First-principles data

Calculations on Zr on Hf's site next to a vacancy of O in monoclinic HfO2 in P21/c (charge 0, on the O site with 4 Hf at 2.14 to 2.25 Å, atom: Zr with 6 O at 2.05 to 2.25 Å, part of the defect) with r2SCAN ΔSCF (remark: such values missed their lab check, which had only other elements) yield an initial-state term of ΔEB(Zr 3d) (reference: Zr on the Hf site, defect charge 0) of -0.46 eV.